{"formula": "AuPtW", "sg": "P4/nmm, tetragonal", "case": "(1 0 0) face, d_slab = 4.2 Å", "xc": "BLYP", "remark": "doubtful: it includes the strain energy of another functional's geometry", "E_surf [J/m^2]": 1.24}
{"formula": "Hf2Si", "sg": "I4/mcm, tetragonal", "case": "(1 0 0) face, d_slab = 9.8 Å", "xc": "HSE06", "remark": "doubtful: it includes the strain energy of another functional's geometry", "E_surf [J/m^2]": 2.82}
{"formula": "Al2GeO5", "sg": "Cmcm", "case": "(001) surface, 14.2 Å film", "xc": "vdW-DF3-opt2", "valence band maximum below the vacuum level [eV]": 8.18}
{"formula": "BiPt2Se3", "sg": "R-3m, rhombohedral", "case": "neutral vacant Bi site, 48-atom supercell", "xc": "rVV10", "DOS within ~0.4 eV of E_F [states/eV per atom]": 0.443}
{"formula": "AgCu5", "sg": "Amm2, orthorhombic", "case": "(1 1 0) face, d_slab = 6.7 Å", "xc": "r2SCAN", "DOS within ~0.2 eV of E_F [states/eV per atom]": 0.314}
{"formula": "CoCuTi2", "sg": "P4mm, tetragonal", "case": "(1 1 0) face, d_slab = 8.6 Å", "xc": "r2SCAN+rVV10", "remark": "doubtful", "net magnetization [Bohr magnetons per atom]": 0.08}
{"formula": "Ga2NiSc6", "sg": "P-62m, hexagonal", "xc": "r2SCAN", "lattice constant a [angstrom]": 7.811, "c lattice constant [angstrom]": 3.476}
{"formula": "NNbO3Zr", "sg": "P21, monoclinic", "case": "(1 0 0) face, d_slab = 5.0 Å", "xc": "HSE06", "E_vac − E_CBM [eV]": 4.18}
{"formula": "AsGeLa2Ni2", "sg": "P-6m2, hexagonal", "case": "neutral native Ge interstitial, 24-atom supercell", "xc": "LDA", "DOS within ~0.4 eV of E_F [states/eV per atom]": 0.620}
{"formula": "MgNi", "sg": "P63/mmc", "case": "neutral Mg-on-Ni antisite, 36-atom cell", "xc": "HSE06", "DOS within ~0.4 eV of E_F [states/eV per atom]": 0.427}
{"formula": "ordered CdS0.25Se0.75", "sg": "C2/m, monoclinic", "case": "(0 1 0) face, d_slab = 9.8 Å", "xc": "r2SCAN+SOC", "calculated electronic band gap [eV]": 0.00}
{"formula": "Mg5Se5SrTe", "sg": "P1, triclinic", "xc": "PBEsol", "harmonic mean of the directional hole effective masses [m_0]": 0.385, "enthalpy of mixing ΔH_mix from the C2/m end members SrMg5Te6 and SrMg5Se6 [meV/atom]": 14.27}
{"formula": "CuGeO3", "case": "Cr substituting for Cu in a sheet, 1 in 6", "xc": "optPBE-vdW", "remark": "doubtful: it includes the strain energy of another functional's geometry", "energy of substitution [eV]": -2.50}
{"formula": "Ge5Sn", "sg": "P21/m, monoclinic", "case": "(0 1 0) face, d_slab = 8.2 Å, hydrogen termination", "xc": "PBEsol", "calculated electronic band gap [eV]": 0.78}
{"formula": "BiMg3Rh3", "sg": "R-3m, rhombohedral", "case": "neutral vacant Bi site, 28-atom simulation cell, with respect to the elemental phases", "xc": "r2SCAN", "energy of formation [eV]": 2.48}
{"formula": "Sc5Ge3", "sg": "P63/mcm", "xc": "HSE06", "DOS within ~0.4 eV of E_F [states/eV per atom]": 0.424}